[MS-B86bl] hexagonal CoPd5 in P-62m, No. 189, (10-10) plane strained biaxially by +1.5%: electronic density of states near the Fermi level (within about 0.2 eV) = 1.314 states/eV per atom, spin polarisation of the electronic states near the Fermi level = -74.12 %, maximum site-projected spin moment = 2.333 Bohr magnetons
[r²SCAN] Zr4LiCu in Cmmm: electronic density of states near the Fermi level (within about 0.2 eV) = 0.574 states/eV per atom
[DFT-LDA] trigonal Ta2Nb4C3 in P3m1, No. 156: electronic density of states near the Fermi level (within about 0.2 eV) = 0.350 states/eV per atom
[GGA-PBEsol] Ti3TaN2 in Imm2 (remark: doubtful: the average over energy may be far from the value at the Fermi level itself, and can even change the other way): electronic density of states near the Fermi level (within about 0.2 eV) = 0.509 states/eV per atom
[DFT-LDA] MgCu2Zn2O5 in R3m, on the lattice of MgCd2Zn2O5: electronic density of states near the Fermi level (within about 0.2 eV) = 0.690 states/eV per atom
[GGA-PBEsol] tetragonal ReNi8 in I4/mmm, No. 139: electronic density of states near the Fermi level (within about 0.2 eV) = 1.216 states/eV per atom, GH = 109.6 GPa, polycrystalline Young's modulus (Hill) = 287.2 GPa, single-crystal elastic constant C11 = 430.6 GPa, single-crystal elastic constant C12 = 117.3 GPa, single-crystal elastic constant C13 = 207.6 GPa
[optPBE-vdW] tetragonal NiCu2 in I4/mmm, No. 139, uniaxially strained by -2.4% along [110]: electronic density of states near the Fermi level (within about 0.2 eV) = 0.677 states/eV per atom, mean Fermi velocity ⟨vF⟩ = 4.453 10⁵ m/s, strain energy per atom = 1.678 meV atom⁻¹, uniaxial normal stress (compression negative) = -1.801 GPa
[HSE12s] tetragonal ordered Sn0.3Si0.7 in I-4m2, No. 119, (001) plane strained biaxially by -1.5%: electronic density of states near the Fermi level (within about 0.2 eV) = 0.078 states/eV per atom, strain energy per atom = 4.924 meV atom⁻¹, ⟨σ∥⟩ (tension positive) = -2.236 GPa